According to rev-vdW-DF2, the decomposition of surface-bound N2H4 to surface-bound NH2NH and H on Rh(211) with 2.8 coadsorbed CH2CHCH2 per nm² (1.07 nm² cell) (remark: this method missed its lab check on clean surfaces' barriers) has an E_TS − E_IS, with the adsorbed reactant as initial state of 0.72 eV and a TS energy shift, covered minus clean surface, gas-referenced of 0.48 eV. According to r2SCAN+rVV10//rev-vdW-DF2, the step Mo(acac)3* → Mo(CH3C(O)CC(CH3)O)(acac)2* + H* on the (110) face of molybdenum precovered by 6.8 NH adsorbates per nm² (1.75 nm² cell, acac: acetylacetonate) (remark: the same calculation in rev-vdW-DF2 missed its lab check on clean surfaces' barriers) has an E_TS − E_IS, with the adsorbed reactant as initial state of 0.50 eV, a transition-state energy referenced to the vapor-phase reactant of -3.77 eV and a TS energy shift, covered minus clean surface, gas-referenced of 2.64 eV. According to optB88-vdW//rev-vdW-DF2, the reaction AlH(CH3)2* → AlH(CH3)* + CH3* on Al/Rh-terminated RhAl(110) precovered with 3.0 PF3 per nm² (1.01 nm² cell) (remark: the same calculation in rev-vdW-DF2 missed its lab check on clean surfaces' barriers; the layer rearranges into a higher form than its reference, and a lower one may exist) has an E_TS − E_IS, with the adsorbed reactant as initial state of 0.32 eV and a transition-state energy referenced to the vapor-phase reactant of -1.85 eV. At the optB88-vdW//rev-vdW-DF2 level, the dissociation step *CH3OH → *CH3 + *OH on F/Ir(211) with 12.8 F atoms per nm² already on the surface (1.09 nm² cell) (remark: the same calculation in rev-vdW-DF2 missed its lab check on clean surfaces' barriers; the barrier may be far too high, as the path may not begin at the reactant's lowest pose) shows an E_TS − E_IS, with the adsorbed reactant as initial state of 1.90 eV and a TS energy shift, covered minus clean surface, gas-referenced of -0.31 eV. According to rev-vdW-DF2, the reaction Al(CH3CH(CH2)CH3)3* → Al(CH3CH(CH2)CH3)2* + CH3CH(CH2)CH3* on Al/Sc-terminated Al3Sc(111) precovered with 5.4 I per nm² (2.03 nm² cell) (remark: this method missed its lab check on clean surfaces' barriers; the saddle has no imaginary mode on a rigid slab) has an E_TS − E_IS, with the adsorbed reactant as initial state of 0.89 eV. At the r2SCAN+rVV10//rev-vdW-DF2 level, the cleavage of AlH(CH3)2Cl* into Al(CH3)2Cl* and H* on Al/Cu-terminated η2-CuAl(001) (setting with b shortest and a longest) (remark: the same calculation in rev-vdW-DF2 missed its lab check) shows an E_TS − E_IS, with the adsorbed reactant as initial state of 0.60 eV. At the r2SCAN+rVV10//rev-vdW-DF2 level, the reaction CpH* → (Cp)* + H* on Al/Cu-terminated θ-CuAl2(101) (remark: the same calculation in rev-vdW-DF2 missed its lab check) shows an E_TS − E_IS, with the adsorbed reactant as initial state of 0.66 eV and a transition-state energy referenced to the vapor-phase reactant of -0.27 eV. At the optB88-vdW//rev-vdW-DF2 level, the reaction Ru(EtCp)2* → Ru(cyclo[C(CHCH3)CHCHCHCH])(EtCp)* + H* on Ru(0001) precovered with 3.8 CO per nm² (1.59 nm² cell) (remark: the same calculation in rev-vdW-DF2 missed its lab check on clean surfaces' barriers) shows an E_TS − E_IS, with the adsorbed reactant as initial state of 0.52 eV and a TS energy shift, covered minus clean surface, gas-referenced of -0.36 eV. At the rev-vdW-DF2 level, CH3C(CH3)CH3* → CH3C(CH2)CH3* + H* on the Al-terminated NiAl(100) surface (remark: this method missed its lab check) shows an E_TS − E_IS, with the adsorbed reactant as initial state of 1.05 eV. At the optB88-vdW//rev-vdW-DF2 level, the reaction Zr(CH3CH(CH2)CH3)Cl3* → Zr(CH3C(CH2)CH3)Cl3* + H* on Al-terminated D023-ZrAl3(110) (remark: the same calculation in rev-vdW-DF2 missed its lab check; the barrier may be too low, as DFT didn't follow the whole path) shows an E_TS − E_IS, with the adsorbed reactant as initial state of 0.48 eV. At the r2SCAN+rVV10//rev-vdW-DF2 level, the reaction CH2CCHCCH* → CH2CCHCC* + H* on Sc/Si-terminated ScSi(010) (axes c < a < b) (remark: the same calculation in rev-vdW-DF2 missed its lab check) shows an E_TS − E_IS, with the adsorbed reactant as initial state of 1.61 eV and a transition-state energy referenced to the vapor-phase reactant of -2.21 eV. At the r2SCAN+rVV10//rev-vdW-DF2 level, the reaction TaCp(CO)2* → TaCp(CO)* + CO* on N-terminated ε-TaN(10-11) (remark: the same calculation in rev-vdW-DF2 missed its lab check; a pose with a barely broken bond is lower) shows an E_TS − E_IS, with the adsorbed reactant as initial state of 0.07 eV. At the r2SCAN+rVV10//rev-vdW-DF2 level, the decomposition of chemisorbed or physisorbed CH3C(CH)NCCHN to surface-bound CH2C(CH)NCCHN and H on Co/Si-terminated CoSi2(110) (remark: the same calculation in rev-vdW-DF2 missed its lab check) shows an E_TS − E_IS, with the adsorbed reactant as initial state of 0.80 eV. According to r2SCAN+rVV10//rev-vdW-DF2, N loss from HCN* to give CH* and N* on the Si-terminated (10-12) facet of NbSi2 already carrying 3.9 Cl adatoms per nm² (1.53 nm² cell) (remark: the same calculation in rev-vdW-DF2 missed its lab check on clean surfaces' barriers; the barrier may be far too high, as the path may not begin at the reactant's lowest pose) has an E_TS − E_IS, with the adsorbed reactant as initial state of 1.24 eV, an activation energy of the reverse reaction from the separately adsorbed products of 2.51 eV and a TS energy shift, covered minus clean surface, gas-referenced of 0.26 eV. At the RPBE//rev-vdW-DF2 level, SiH3N(CH3)2* scission to SiH2N(CH3)2* + H* on Si-terminated RhSi (011) (MnP structure type, axis convention b < a < c) precovered by 10.1 F nm⁻² (1.58 nm² cell) (remark: the surface itself rearranges; the layer rearranges into a lower form than its reference; it may split as it lands; the layer has a lower arrangement that the search missed; counts from the reactant's rearranged layer; may include a further rebuilding of the surface) shows an E_TS − E_IS, with the adsorbed reactant as initial state of 0.35 eV. At the RPBE//rev-vdW-DF2 level, the decomposition of chemisorbed or physisorbed CH3CCH to surface-bound CH2CCH and H on Hf/N-terminated HfN(100) shows an E_TS − E_IS, with the adsorbed reactant as initial state of 1.49 eV and a transition-state energy referenced to the vapor-phase reactant of 0.30 eV. According to rev-vdW-DF2, iodine transfer from cyclo[CH(SiI)CHCHCHCH]* to the Si-terminated ZrSi2(021) surface (axes c < a < b), giving cyclo[CH(Si)CHCHCHCH]* + I* (remark: this method missed its lab check) has an E_TS − E_IS, with the adsorbed reactant as initial state of 0.22 eV. According to r2SCAN+rVV10//rev-vdW-DF2, SiH3Cl(ads) → SiH3(ads) + Cl(ads) on iPr-dad-precovered (0.6 nm⁻²) Co/Si-terminated CoSi(100) (1.56 nm² cell, iPr-dad: 1,4-diisopropyl-1,4-diazabutadiene) (remark: the same calculation in rev-vdW-DF2 missed its lab check on clean surfaces' barriers; it may split as it lands; the slab's lower magnetic state isn't used) has an E_TS − E_IS, with the adsorbed reactant as initial state of 0.34 eV. According to r2SCAN+rVV10//rev-vdW-DF2, the reaction Ru(tmm)(CO)3* → Ru(CO)3* + tmm* on Al-terminated RuAl(100) precovered with 16.1 H per nm² (1.61 nm² cell, tmm: trimethylenemethane) (remark: the same calculation in rev-vdW-DF2 missed its lab check on clean surfaces' barriers; DFT didn't follow the whole path) has an E_TS − E_IS, with the adsorbed reactant as initial state of 0.70 eV and a transition-state energy referenced to the vapor-phase reactant of -2.16 eV. According to optB88-vdW//rev-vdW-DF2, the decomposition of surface-bound SiH3Cl to surface-bound SiH2Cl and H on Si-terminated IrSi(011) (b < a < c) bearing an Si precoverage of 7.6 per nm² (1.57 nm² cell) (remark: the same calculation in rev-vdW-DF2 missed its lab check on clean surfaces' barriers) has an E_TS − E_IS, with the adsorbed reactant as initial state of 0.27 eV, an activation energy of the reverse reaction from the separately adsorbed products of 1.21 eV, a transition-state energy referenced to the vapor-phase reactant of -0.18 eV and a TS energy shift, covered minus clean surface, gas-referenced of 0.20 eV. According to optB88-vdW//rev-vdW-DF2, the reaction SiClN(CH3)2* → N(CH3)2* + SiCl* on Si-terminated Mo5Si3(110) (remark: the same calculation in rev-vdW-DF2 missed its lab check) has an E_TS − E_IS, with the adsorbed reactant as initial state of 0.95 eV. At the optB88-vdW//rev-vdW-DF2 level, the reaction SiH3CH3* → CH3* + SiH3* on Si-terminated tetragonal MoSi2(112) precovered with 5.6 I per nm² (1.24 nm² cell) (remark: the same calculation in rev-vdW-DF2 missed its lab check on clean surfaces' barriers; the surface itself rearranges; the barrier may be far too high, as the path may not begin at the reactant's lowest pose; the layer rearranges into a higher form than its reference, and a lower one may exist; the search may have missed a lower arrangement of the layer) shows an E_TS − E_IS, with the adsorbed reactant as initial state of 2.38 eV and an activation energy of the reverse reaction from the separately adsorbed products of 1.89 eV. According to rev-vdW-DF2, the SiH3–Cl bond-breaking step SiH3Cl* → SiH3* + Cl* on Si-terminated t-WSi2(112) with 4.8 CH3 nm⁻² preadsorbed (1.24 nm² cell) (remark: this method missed its lab check on clean surfaces' barriers; the barrier may be too high, as the path starts above the reactants' lowest state; the surface itself rearranges; the layer rearranges into a higher form than its reference, and a lower one may exist; DFT didn't follow the whole path) has an E_TS − E_IS, with the adsorbed reactant as initial state of 1.56 eV, an activation energy of the reverse reaction from the separately adsorbed products of 1.26 eV and a transition-state energy referenced to the vapor-phase reactant of 1.33 eV. According to RPBE//rev-vdW-DF2, the reaction Ni(CH2CHCH2)(Cp)* → Ni(CH2CHCH2)* + (Cp)* on Ni-terminated δ-Ni2Si(100) (axes b < a < c) precovered with 4.8 I per nm² (1.05 nm² cell) (remark: the layer rearranges into a higher form than its reference, and a lower one may exist; the reactant is unbound in this method, so this means little) has an E_TS − E_IS, with the adsorbed reactant as initial state of 2.16 eV. According to rev-vdW-DF2, the reaction H2* → 2 H* on Al-terminated Al3Ta(110) precovered with 10.0 C per nm² (1.4 nm² cell) (remark: this method missed its lab check on clean surfaces' barriers; the surface itself rearranges; the layer rearranges into a lower form than its reference; counts from the reactant's rearranged layer; may include a further rebuilding of the surface; a lower path may have been missed) has an E_TS − E_IS, with the adsorbed reactant as initial state of 0.38 eV. At the rev-vdW-DF2 level, the decomposition of chemisorbed or physisorbed SiHN(CH3)2 to surface-bound SiN(CH3)2 and H on Si/Ti-terminated Ti5Si3(0001) (remark: this method missed its lab check; the program warned about an electronic state; the barrier may be too low, as DFT didn't follow the whole path) shows an E_TS − E_IS, with the adsorbed reactant as initial state of 0.68 eV.